| Compound | Case | Method | Remark | Result |
|---|---|---|---|---|
| hydroxylated monoclinic ZrO2(-111), with 4.5 bridging OH per nm² | reaction O-H* + AlMe2(OiPr) → O-AlMe(OiPr)* + CH4 (first ligand exchange), 1.33 nm² cell | r2SCAN+rVV10 | - | zero-point correction to the activation barrier (from the adsorbed state) -0.12 eV; zero-point correction to the transition-state energy (relative to the separated reactants) -0.07 eV; zero-point correction to the reaction energy (from the separated reactants to the separated products) 0.00 eV |
| Rh adatom on Zn-precovered Rh(111) (11.9 Zn/nm²) | simulation cell of 1.01 nm² in the surface plane | RPBE//rev-vdW-DF2 | the same calculation in rev-vdW-DF2 missed its lab check on clean surfaces | formation energy (against Rh(s)) 0.15 eV; change in adsorption energy from the clean surface (positive if weaker) -1.21 eV |
| hydrolytic cleavage of the silicon–oxygen bond of the SiO2 model compound Si(OH)F2-OSiH3 by H2O in an aqueous medium | associative pathway in pure water, 4 extra explicit H2O | ωB97M-V/SMD//B3LYP-D4 | this method missed its lab check; in ωB97M-V/SMD it lies below a neighboring minimum, so is no barrier from that side | Gibbs energy of the fourth transition state relative to the separated reactants (Si-O breaks, 25 °C) 39.0 kJ/mol |
| c-silicon | (Li_i–Pt_Si) defect complex, net magnetization 0 μB (q = +1), 1 μB (q = 0) | DD-r2SCAN | the spin is unsure; such values missed their lab check | relaxation energy (charge +1, from the geometry of charge 0) 0.10 eV; Huang Rhys factor (charge +1, from the geometry of charge 0) 5.0; effective phonon energy (charge +1, along the +1/0 configuration coordinate) 19 meV; relaxation energy (charge 0, from the geometry of charge +1) 0.09 eV; Huang Rhys factor (charge 0, from the geometry of charge +1) 5.0; effective phonon energy (charge 0, along the +1/0 configuration coordinate) 19 meV |